c-silicon, C_Si-Pt_Si pair, charge -1, spin 1/2, about Cs symmetry, nucleus: Si with 4 Si at 2.35 to 2.39 Å, 5.44 Å from the atom with the most spin by PBEsol on HSE06 geometries (remark: the isotropic part lacks core polarization) -> isotropic hyperfine interaction with the ²⁹Si nucleus -51.0 MHz, A_dip(²⁹Si) (A∥ = A_iso + 2A_dip) -1.19 MHz